First-principles data

A Pt-on-Zr substitution in monoclinic ZrO₂ (P2₁/c) (spin magnetic moments of 1 and 0 μB in charge states +1 and 0, respectively) was studied in HSE06 (remark: such energies were too low in their lab check), where its vertical emission energy if radiative (electron capture at charge +1) equals 3.40 eV and its vertical photoionization energy (electron release from charge 0) equals 5.27 eV.